a-InGaZnO4 functionalized with OH at 6.9 groups/nm², C atom (in C8H25N4Zr; bonded to 3 H and N; one of 8 alike) of reacted Zr(NMe2)4 (turned into C8H25N4Zr (with H from the slab, on Ga and O)), at a coverage of 0.86/nm² by HSE06 ΔSCF on r²SCAN+rVV10 geometries (remark: its lab check passed, but had no case like this; one small patch, and a learned potential made the glass; the surface is metastable, as it has a lower form; other products may be lower) -> C 1s XPS binding energy referred to the vacuum level of the surface before adsorption and calibrated to a single measured peak 290.44 eV
alpha-quartz SiO2 (P3221), H on O's site by DFT-r2SCAN -> distance between H and its nearest neighbor Si in the 0 charge state 1.52 Å, distance of the H atom from the lattice site, charge 0 0.24 Å, distance between H and its nearest neighbor Si in the -1 charge state 1.53 Å, distance of the H atom from the lattice site, charge -1 1.44 Å